DFT results

At the HSE06 level, Co on Al's site in wurtzite AlN (P63mc) (charge 0, spin 2, about Cs symmetry, nucleus: Al with 4 N at 1.89 to 1.90 Å, 3.11 Å from the atom with the most spin, mean of 2 alike) (remark: the sign means little, as η is near 1) shows a quadrupole coupling eQVzz/h of ²⁷Al of 1.34 MHz and a field-gradient asymmetry η of 0.96.